First-principles data

According to r2SCAN, K6Ir2O9 (No. 63) has a calculated Eg^dir of 0.48 eV.